First-principles data

compound, space group, theory, static permittivity, experiment
NiWO4, P2/c, DFT-PBE, 20.1, "static permittivity 17.4 (298 K, epsilon11 component, 5-500 kHz)"